First-principles data

Crystal  Space group  Case  Theory  Remark  Result
interstitial H in amorphous In-Sn-Zn oxide (In:Sn:Zn = 4:1:1)  -  mean over samples  HSE06 (relaxed in HSE06) + transition-state theory with r2SCAN prefactors  a learned potential made the glass; the activation energy is too high, to judge by measurements on In-Ga-Zn oxides  log10 of the defect's diffusivity in cm²/s (at 100 °C, Fermi level at the conduction band minimum, with trapping at charge -1) -17.5; log10 of the defect's diffusivity in cm²/s (at 200 °C, Fermi level at the conduction band minimum, with trapping at charge -1) -14.0; log10 of the defect's diffusivity in cm²/s (at 300 °C, Fermi level at the conduction band minimum, with trapping at charge -1) -11.8; log10 of the defect's diffusivity in cm²/s (at 400 °C, Fermi level at the conduction band minimum, with trapping at charge -1) -10.2
ZnInGaO₄  R3m  Ca_In  HSE06  -  displacement of the Ca atom from the lattice site (charge +1) 0.07 Å
amorphous In-Ga-Zn oxide (In:Ga:Zn = 10:1:1)  -  O atom (of a hydroxyl; neighbours In at 2.25 Å (which has 6 O), In at 2.27 Å (6 O), In at 2.28 Å (6 O); H at 0.983 Å; 0.98 Å from the defect) at interstitial H (charge +1; as a hydroxyl; nearest metals In at 2.8 Å, In at 2.9 Å, In at 2.9 Å, In at 3.0 Å and In at 3.0 Å)  HSE06 ΔSCF on r2SCAN geometries  a learned potential made the glass; includes a lasting rearrangement of the glass; without the cell's charged background, about 0.2 eV higher per unit of positive charge  core-level O 1s binding-energy shift (relative to its element's mean in the defect-free film) 1.21 eV
H-covered InN(000-1)  -  reaction CH3(g) + H* → CH4(g) (abstraction by a radical) at a surface N atom, H on three top atoms in four, 1.30 nm² cell  r2SCAN+rVV10  -  zero-point correction to the activation barrier (from the adsorbed state) -0.08 eV; zero-point correction to the transition-state energy (relative to the separated reactants) -0.03 eV; zero-point correction to the adsorption energy before reaction 0.05 eV; zero-point correction to the reaction energy (from the separated reactants to the separated products) 0.09 eV
gaseous SbCl2(NEtMe)  -  name: dichloro(ethylmethylamido)antimony  G0W0@ωB97X-D3(BJ)//ωB97X-D3(BJ)  not checked against measurements  binding energy of occupied level 8 (counted from the highest, with levels of like energy grouped) 13.3 eV; binding energy of occupied level 9 (counted from the highest, with levels of like energy grouped) 13.5 eV; binding energy of occupied level 10 (counted from the highest, with levels of like energy grouped) 14.2 eV; binding energy of occupied level 11 (counted from the highest, with levels of like energy grouped) 14.5 eV; binding energy of occupied level 12 (counted from the highest, with levels of like energy grouped) 15.2 eV; binding energy of occupied level 13 (counted from the highest, with levels of like energy grouped) 16.1 eV
an O vacancy with added 2 F near the interface of SiO2 on the polar faces of Al0.25Ga0.75N  -  1.0 Å into the amorphous SiO2 from interface 1, the metal face, (0001), of Al0.25Ga0.75N against SiO2  HISS  one site in one model; includes a wider rearrangement of the stack; not checked against measurements  passivation reaction energy (negative if exothermic) exchanging atoms with F2 molecules (Fermi level at mid-gap of Al0.25Ga0.75N) -9.68 eV; passivation reaction energy (negative if exothermic) from 2 HF, releasing H2 (Fermi level at mid-gap of Al0.25Ga0.75N) -3.60 eV
monoclinic HfO2  P21/c  Y on Hf's site next to interstitial Li, charge -1, spin 1/2, about C1 symmetry, nucleus: Y with 7 O at 2.16 to 2.33 Å, part of the defect, 3.51 Å from the atom with the most spin  HSE06  this charge is never the stable one  net spin on the atom (in its Voronoi cell) 0.000 electrons
antiparallel bilayer of MoGe2N4 sliding from AbBcBbA BaAcAaB to AbBcBbA CbBaBbC stacking  -  stacking listed bottom to top, anions in uppercase  r2SCAN+rVV10  not checked against measurements  interlayer binding energy (in AbBcBbA BaAcAaB stacking) 30.10 meV/Å²; sliding barrier (out of AbBcBbA BaAcAaB stacking) 49.90 meV per unit cell; sliding barrier per area (out of AbBcBbA BaAcAaB stacking) 6.418 meV/Å²; sliding barrier (out of AbBcBbA CbBaBbC stacking) 1.87 meV per unit cell; peak interlayer shear stress (out of AbBcBbA BaAcAaB stacking) 1334 MPa
Ru₂Al₃  I4/mmm  B bound to the Ru vacancy, 4 Ru and 1 Al neighbouring B, after migration of one Al from its own sublattice to that of Ru, energy to create the vacancy included, B supplied by B₂H₆ liberating H₂, Ru removed to a pure Ru reservoir  r2SCAN+rVV10 on rescaled r2SCAN geometries  not checked against measurements  solution energy (without zero-point energy) 2.40 eV; solution energy (with zero-point energy from r2SCAN) 2.05 eV
ZrSiO₄  I4₁/amd  F_O, q = 0, S = 1/2, approximate Cs symmetry  HSE06  this charge is never the stable one  net spin on all the F atoms 0.06 electrons; net spin on all the O atoms 0.18 electrons; net spin on all the Si atoms 0.01 electrons; net spin on all the Zr atoms 0.75 electrons
a-SiO₂ surface with an areal OH density of 4.1 × 10¹⁴ cm⁻²  -  reaction O-H* + O-Sn(OMe)3* → (O)2Sn(OMe)2* + MeOH (later ligand exchange; following O-H* + Sn(OMe)4 → O-Sn(OMe)3* + MeOH; the grafted Sn is bonded to one O and one OH of the surface), slab area 1.45 nm² per cell  rev-vdW-DF2//r2SCAN+rVV10  not checked against measurements; one patch of a glass that a learned potential made  reaction energy (to the separated products) 0.75 eV; reaction energy (to the separated products, at the best site found) 0.57 eV; reaction energy (to the adsorbed products, before desorption) -0.02 eV; desorption energy of the gaseous product 0.77 eV
lone Y ad-atom on Au(100)  -  -  PBEsol  the same calculation in r2SCAN+rVV10 missed its lab check on barriers; the adatom is metastable, as it's lower once it enters or rearranges the surface  hopping diffusion barrier in the easiest direction 0.798 eV; barrier for exchange with a surface atom 0.164 eV
bare (001) surface of monoclinic ZrO₂  -  etch step *ZrCl + HCl(g) → *ZrCl-Cl + H (on 1 O), where Cl is shared with Zr (HCl splitting its H-Cl bond; once the site has reacted with 1 HCl), supercell cross-section 1.07 nm²  rev-vdW-DF2//r2SCAN+rVV10  not checked against measurements; the surface is metastable, as it has a lower form  adsorption energy before reaction (negative if bound) -0.44 eV; reaction energy (from the separated reactants to the product) -1.01 eV; energy of the same dissociation (from the separated reactants to its lowest product found, which may be bonded otherwise than in the equation) -1.69 eV
OH-terminated anatase TiO₂(001) (4.7 terminal OH nm⁻²)  -  surface Ti atom (bonded to 6 O; 1.5 Å below the adsorbate-free surface's top heavy atom; Ti-O 1.81 to 2.16 Å) beside intact adsorbed ZrCl4, adsorbed at a surface density of 0.78 × 10¹⁴ per cm²  HSE06 ΔSCF on r2SCAN+rVV10 geometries  its lab check passed, but had no case like this; the real surface's full reconstruction is left out; less sure, as electrons probably drifted into a level that the hole pulls down; less sure for a transition metal in a compound  core-level Ti 2p3/2 binding-energy shift (relative to the substrate's own line) -0.32 eV
(100) surface of Si₀.₅Ge₀.₅ in the 2×1 reconstruction with one H at each end of every dimer  -  etch step (*Ge)(*GeH)(*Si)Si(OH) + H2O(g) + H2O(g) → (*Ge)(*Si)Si(OH)2 + *GeH2 + H2O(g) (H2O breaking the Si-Ge dimer bond, with a second H2O as the proton's relay), initial d(Si–O) = 1.66 Å, d(Si–Si) = 2.36 Å, d(Si–Ge) = 2.40 and 2.46 Å at the reacting Si, 2.46 Å bond cleaved, 1.22 nm² supercell  r2SCAN+rVV10  one random arrangement of the alloy  change in the cell's outward dipole (after the step, with any gaseous product gone, from the surface before the step) -0.04 e Å
CH3CHCH2 adsorbed on Al/Cu-terminated η2-CuAl(001) (axes b < c < a)  -  -  rev-vdW-DF2  -  shortest bond from adsorbate C to surface Al 2.02 Å; longest C-H bond length within the adsorbate 1.11 Å; C-C bond length within the adsorbate 1.53 Å
amorphous In-Ga-Zn oxide (In:Ga:Zn = 2:3:1)  -  O atom (neighbours Ga at 1.86 Å (which has 4 O), In at 2.10 Å (4 O), In at 2.27 Å (6 O); 3.09 Å from the defect) at an O vacancy with one H 3.0 Å away (charge 0; as H on metal; the missing O was bonded to 2 In, 1 Ga and 1 Zn; the metals nearest to the vacant site are In at 1.9 Å, In at 2.0 Å, In at 2.6 Å, In at 2.9 Å and In at 3.4 Å)  HSE06 on r2SCAN geometries  not checked against measurements; a learned potential made the glass; the structure isn't a minimum in HSE06; this form is never the stable one in HSE06  isotropic ¹⁷O hyperfine coupling -75.0 MHz; principal ¹⁷O hyperfine value (smallest in size) -58.0 MHz; principal ¹⁷O hyperfine value (middle in size) -58.0 MHz; principal ¹⁷O hyperfine value (largest in size) -109 MHz
the reaction Co(iPr-dad)2* → Co(CH3CH(CH3)NCHCNCH(CH3)CH3)(iPr-dad)* + H* on Si-terminated CoSi2(111) precovered with 5.4 Cl per nm²  -  1.49 nm² cell, iPr-dad: 1,4-diisopropyl-1,4-diazabutadiene  harmonic transition-state theory on RPBE//rev-vdW-DF2  the barrier may be too high, as the path starts above the reactants' lowest state; may be too fast, as any rise to the separated fragments isn't counted; the reactant is unbound in this method, so this means little  log10 of the forward rate constant in s⁻¹ (200 °C) 3.8; log10 of the forward rate constant in s⁻¹ (300 °C) 5.5; log10 of the forward rate constant in s⁻¹ (400 °C) 6.7
W substituting for Sc at the coincidence interface of Al3Sc(111) with Ti(0001)  -  one solute atom per 0.87 nm², matched at 1:4 surface cells, rotated by 0°, Ti strained by -1.6% and -1.6%  RPBE  not checked against measurements; an idealized interface, with no sites tried inside the Ti  segregation energy from a substitutional site in bulk Al3Sc (negative if bound) (most stable site) -1.10 eV
gallium dangling bond back-bonded to three nitrogen atoms near the interface of HfO₂ with the (0001) surface of GaN  -  0.7 Å into the GaN from interface 1, the Ga face, (0001), of GaN against HfO2, total charge 0, reaction: Ga-H + H′2 → Ga-H′ + HH′  r2SCAN + harmonic transition-state theory  one path at one site in one model; only H's modes are counted; no tunnelling; not checked against measurements  kinetic isotope effect on the forward rate, hydrogen over deuterium (at 125 °C) 2.2; kinetic isotope effect on the forward rate, hydrogen over deuterium (at 400 °C) 2.0; kinetic isotope effect on the reverse rate, hydrogen over deuterium (at 125 °C) 2.2; kinetic isotope effect on the reverse rate, hydrogen over deuterium (at 400 °C) 2.0
gaseous Ni(C2H4)(CO)  -  name: carbonyl(ethylene)nickel  binary-encounter-Bethe (BEB) theory on G0W0 levels//ωB97X-D3(BJ)  not checked against measurements  total electron-impact ionization cross section at 50 eV 12.3 Å²; total electron-impact ionization cross section at 70 eV 13.4 Å²; total electron-impact ionization cross section at 100 eV 13.6 Å²; total electron-impact ionization cross section at 200 eV 11.9 Å²; total electron-impact ionization cross section at 500 eV 7.75 Å²; total electron-impact ionization cross section at 1000 eV 4.94 Å²
cleavage of the Si–H bond in the silicon cluster model SiH(SiH₃)₂–H by HF in aqueous solution  -  no-adduct direct mechanism, +1 explicit H2O, 1 M etchant  DLPNO-CCSD(T)/CBS//B3LYP-D4 plus ωB97M-V/SMD solvation  this method missed its lab check  Gibbs energy of the reactant complex relative to the separated reactants (25 °C) 29.8 kJ/mol; Gibbs energy of the transition state relative to the separated reactants (Si-F forms, Si-H breaks and H transfer, 25 °C) 160.1 kJ/mol; Gibbs energy of the product complex relative to the separated reactants (25 °C) -32.0 kJ/mol
amorphous In-Zn oxide (In:Zn = 2:1)  -  O atom (neighbours Zn at 1.99 Å (which has 4 O), In at 2.10 Å (5 O), In at 2.15 Å (5 O)), defect-free, quenched sample 1, 1 eV broadening, energy scale calibrated to ZnO's measured peak  r2SCAN with a full core hole  such values missed their lab check; a learned potential made the glass  onset of the O K-edge absorption (where the cross-section reaches 0.25 Mb) 530.95 eV; centroid of the O K-edge absorption (over 528 to 548 eV) 538.25 eV; peak energy of the O K-edge absorption (1st of 4 peaks) 532.6 eV; peak energy of the O K-edge absorption (2nd of 4 peaks) 535.9 eV; peak energy of the O K-edge absorption (3rd of 4 peaks) 539.5 eV; peak energy of the O K-edge absorption (4th of 4 peaks) 546.6 eV
the aqueous cleavage of the Zr-O bond of Zr(OH)3-OZr(OH)3 (a cluster model of ZrO2) by oxalic acid  -  3 further explicit waters, etchant at 1 mol/L, a path on which the metal first binds the new group  ωB97M-V/SMD//B3LYP-D4  this method missed its lab check; the metal has fewer neighbors than in many solids, so may react far more easily than its film; the metal may hold too few waters; ωB97M-V's barriers on metals are below measured ones; forms with a further bridge, which can be much lower, were left out  Gibbs energy barrier at 25 °C (largest rise from the reactants or any minimum reached first, even off the path) 50.4 kJ/mol; log10 of the Eyring rate per bond in s⁻¹ (25 °C, 1 mol/L of etchant) 4.0